DFT results

| Compound | Space group | System | Theory | Remark | Energy of substitution [eV] |
|---|---|---|---|---|---|
| C15 ZrCo<sub>2</sub> | - | Y substitutional on Zr, substituted fraction x = 1/8 | DFT-r2SCAN | - | 0.71 |
| Pb<sub>2</sub>As<sub>3</sub>O<sub>6</sub>Br | P2<sub>1</sub>/m, monoclinic | Te substitutional on Br, substituted fraction x = 1/4 | r2SCAN+rVV10 | - | 2.69 |
| ZrPdAs | P31m, trigonal | Ti substitutional on Zr, substituted fraction x = 1/9 | DFT-PBEsol | - | 0.66 |
| Cd<sub>2</sub>HgS<sub>3</sub> | Cm, monoclinic | Cl substitutional on S (site 2 of 6), substituted fraction x = 1/18 | DFT-r2SCAN | - | 0.23 |
| kesterite CZTS | - | Te substitutional on S, substituted fraction x = 1/16 | DFT-HSE06 | - | 0.87 |
| beta-bismuth niobate | - | Be substitutional on Bi (6-fold site), substituted fraction x = 1/4 | DFT-PBEsol | - | -0.30 |
| Al<sub>3</sub>PAsSb | P3m1, trigonal | Si substitutional on As (site 1 of 2), substituted fraction x = 1/8 | DFT-HSE06 | - | 2.09 |
| epsilon-nickel nitride | - | Al substitutional on Ni, substituted fraction x = 1/18 | BEEF-vdW | doubtful: it includes the strain energy of another functional's geometry | -0.84 |
| beta-gallium(III) selenide | - | C substitutional on Ga (site 2 of 2), substituted fraction x = 1/12 | DFT-PBEsol | - | 4.88 |
| BaNi<sub>2</sub>Al<sub>9</sub> | P6/mmm, hexagonal | Zn substitutional on Ni, substituted fraction x = 1/4 | DFT-r2SCAN | - | 2.93 |
| NbB2 | P-3m1 | Si substituting for Nb, 1 in 18 | DFT-HSE06 | - | 5.22 |
| 2H-TaS2 | P63/mmc | Sb substituting for S, 1 in 16 | rVV10 | - | 2.50 |
| Ti6N | C2/m | W substituting for Ti, 1 in 24 | DFT-HSE06 | doubtful: it includes the strain energy of another functional's geometry | 0.91 |
| AgCu<sub>2</sub> | P-3m1, trigonal | Cd substitutional on Ag, substituted fraction x = 1/9 | SG4 | doubtful: it includes the strain energy of another functional's geometry | -0.03 |
| Zr<sub>6</sub>CuTe<sub>2</sub> | P31m, trigonal | S substitutional on Te, substituted fraction x = 1/12 | DFT-HSE06 | - | -0.34 |
| O1-NiO2 | P-3m1 | Ti substituting for Ni, 1 in 9 | optB88-vdW | doubtful: it includes the strain energy of another functional's geometry | -6.13 |
| TaMo<sub>2</sub>CrN<sub>2</sub> | P4mm, tetragonal | S substitutional on N (next to 4 Cr, 1 Mo and 1 Ta), substituted fraction x = 1/8 | PET-OMat-S (machine-learned potential) | - | 1.20 |
| Y<sub>2</sub>IrGa<sub>3</sub> | P6<sub>3</sub>/mmc, hexagonal | Al substitutional on Ga, substituted fraction x = 1/18 | BLYP | doubtful: it includes the strain energy of another functional's geometry | -0.45 |
| SrCoGa<sub>5</sub> | P4/mmm, tetragonal | Ge substitutional on Ga (12-fold site), substituted fraction x = 1/20 | DFT-HSE06 | - | 0.01 |
| CaLa<sub>2</sub>Zn<sub>3</sub> | P4/mmm, tetragonal | Li substitutional on Zn (next to 4 Ca and 4 La), substituted fraction x = 1/12 | r2SCAN+SOC | doubtful: it includes the strain energy of another functional's geometry | 0.50 |
| Ti2Ru3IrAl2 | P4/mmm | Co substituting for Ru (next to 4 Al and 4 Ti), 1 in 12 | r2SCAN+rVV10 | - | 0.66 |
| Hf2TiTe6 | P-3m1 | I substituting for Te (site 1 of 3), 1 in 24 | rev-vdW-DF2 | doubtful: it includes the strain energy of another functional's geometry | -0.35 |
| Pd3Au2Cu3 | Pmmm | Ni substituting for Pd (site 2 of 3), 1 in 12 | DFT-PBEsol | - | 0.54 |
| germanium | P4<sub>3</sub>2<sub>1</sub>2, tetragonal | Mg on a lattice site (site 1 of 2), substituted fraction x = 1/48 | SevenNet-l3i5 (machine-learned potential) | - | 0.31 |
| Au<sub>2</sub>Cu | I4/mmm, tetragonal | Ag substitutional on Au, substituted fraction x = 1/18 | PBEsol+D3(BJ)-ATM | - | 0.04 |
| A15 V<sub>3</sub>Au | Pm-3n, cubic | Na substitutional on Au, substituted fraction x = 1/8 | DFT-HSE06 | - | 4.82 |
| Mg<sub>3</sub>Pt<sub>12</sub>Bi | P4/mmm, tetragonal | Zn substitutional on Pt (site 3 of 5), substituted fraction x = 1/24 | r2SCAN+rVV10 | doubtful: it includes the strain energy of another functional's geometry | -0.59 |
| Rb<sub>2</sub>KTeH | P4/mmm, tetragonal | Bi substitutional on Te, substituted fraction x = 1/8 | DFT-PBEsol | - | 2.51 |
| A15 Nb3Ge | Pm-3n | Au substituting for Ge, 1 in 8 | DFT-r2SCAN | - | 0.80 |
| RuIr<sub>2</sub>Si<sub>2</sub> | P-3m1, trigonal | Pd substitutional on Ir, substituted fraction x = 1/12 | DFT-HSE06 | - | -0.14 |
| In4SnSe8 | R3m | Br substituting for Se (next to 3 In), 1 in 16 | DFT-HSE06 | doubtful: it includes the strain energy of another functional's geometry | -0.56 |
| cadmium stannate | Pbam, orthorhombic | Co substitutional on Sn, substituted fraction x = 1/4 | DFT-r2SCAN | doubtful: two programs disagree under PBEsol | 2.98 |